formula & symmetry & system & functional & result & experimental value \\
\hline
BeTa2O6 & R32 & - & r²SCAN & D_calc 7.84 g/cc; energy relative to competing phases 85 meV atom⁻¹; atomization energy per atom 7.06 eV per atom & - \\
CaZn2CoTe4 & Pmn21 & - & r²SCAN & D_calc 5.29 g/cc; energy relative to competing phases 54 meV atom⁻¹; atomization energy per atom 3.10 eV per atom & - \\
NiP2Se7 & C2/m & - & r2SCAN+rVV10 & D_calc 4.36 g/cc; energy relative to competing phases 90 meV atom⁻¹; atomization energy per atom 3.16 eV per atom & - \\
HfNi4As4 & Pm & - & r2SCAN+rVV10 & D_calc 8.84 g/cc; energy relative to competing phases 125 meV atom⁻¹; atomization energy per atom 4.69 eV per atom; DOS(EF) 0.49 per eV per atom & - \\
AlVO2(BO3) & P-1 & - & r2SCAN+U & D_calc 4.02 g/cc; energy relative to competing phases 23 meV atom⁻¹ & - \\
TiTa15Fe32Al16 & Im-3m, No. 229 & - & r²SCAN & D_calc 10.27 g/cc; energy relative to competing phases 2 meV atom⁻¹; atomization energy per atom 5.46 eV per atom; DOS(EF) 0.16 per eV per atom & - \\
AuIrO2 & R-3m, No. 166 & - & r²SCAN & D_calc 13.27 g/cc; energy relative to competing phases 285 meV atom⁻¹; atomization energy per atom 4.48 eV per atom & - \\
HfSi2 & P21/m, No. 11 & NSP calculation & r²SCAN & D_calc 7.26 g/cc; atomization energy per atom 5.63 eV per atom; DOS(EF) 0.258 per eV per atom & HfSi2 (Cmcm): density 8.02 g/cm³ \\
Cd2Ga3P3Se2 & P21, No. 4 & - & r2SCAN+rVV10 & D_calc 4.92 g/cc; energy relative to competing phases 38 meV atom⁻¹; atomization energy per atom 3.34 eV per atom & - \\
trirutile LiFe2F6 & P42nm, No. 102 & - & r2SCAN+U & D_calc 3.82 g/cc; energy relative to competing phases -9 meV atom⁻¹ & - \\
Ru2AgP3 & Pm, No. 6 & - & r2SCAN+rVV10 & D_calc 7.58 g/cc; energy relative to competing phases 58 meV atom⁻¹; atomization energy per atom 5.04 eV per atom; DOS(EF) 0.17 per eV per atom & - \\
BaMoO3 & P63/mmc, No. 194 & - & r²SCAN & D_calc 6.85 g/cc; energy relative to competing phases 20 meV atom⁻¹; atomization energy per atom 5.86 eV per atom; DOS(EF) 0.28 per eV per atom & BaMoO3 (perovskite type, Pm-3m): density 7.079 g/cm³ (X-ray cell volume) \\
SrRuO(O2)2 & P4/mcc, No. 124 & - & r2SCAN+U & D_calc 5.24 g/cc; energy relative to competing phases 56 meV atom⁻¹ & - \\
VCrMn4Ge2C2 & Amm2 & - & r²SCAN & D_calc 6.90 g/cc; energy relative to competing phases 86 meV atom⁻¹; atomization energy per atom 4.56 eV per atom; DOS(EF) 0.42 per eV per atom & - \\
MoIrAl3 & P-62m, No. 189 & - & r²SCAN & D_calc 8.21 g/cc; energy relative to competing phases 146 meV atom⁻¹; atomization energy per atom 5.22 eV per atom; DOS(EF) 0.43 per eV per atom & - \\
SiP2N4S & P21, No. 4 & - & r2SCAN+rVV10 & D_calc 2.88 g/cc; energy relative to competing phases 42 meV atom⁻¹; atomization energy per atom 4.90 eV per atom & - \\
KMn3CuAs3 & P4mm, No. 99 & - & r²SCAN & D_calc 4.85 g/cc; energy relative to competing phases 53 meV atom⁻¹; atomization energy per atom 3.33 eV per atom; DOS(EF) 0.28 per eV per atom & - \\
Be2GeON2 & I-4m2, No. 119 & - & r²SCAN & D_calc 4.42 g/cc; energy relative to competing phases 50 meV atom⁻¹; atomization energy per atom 5.44 eV per atom & - \\
AlNbO3 & P63/mmc & - & r²SCAN & D_calc 5.46 g/cc; energy relative to competing phases 107 meV atom⁻¹; atomization energy per atom 6.55 eV per atom; DOS(EF) 0.18 per eV per atom & - \\
HfTiMn3SiH3 & R3m & - & GGA-PBEsol & D_calc 8.08 g/cc; energy relative to competing phases 39 meV atom⁻¹; DOS(EF) 0.47 per eV per atom & - \\
TiMoSi2 & Cm, No. 8 & - & r²SCAN & D_calc 5.84 g/cc; energy relative to competing phases 61 meV atom⁻¹; atomization energy per atom 5.50 eV per atom; DOS(EF) 0.27 per eV per atom & - \\
SrCo6O11 & P63/mmc, No. 194 & - & r2SCAN+U & D_calc 5.94 g/cc; energy relative to competing phases 40 meV atom⁻¹ & - \\
BaAu2SiS4 & C2221 & - & r²SCAN & D_calc 5.84 g/cc; atomization energy per atom 4.17 eV per atom & - \\
KAg3Te2 & C2/m & - & r2SCAN+rVV10 & D_calc 6.32 g/cc; energy relative to competing phases -4 meV atom⁻¹; atomization energy per atom 3.01 eV per atom & - \\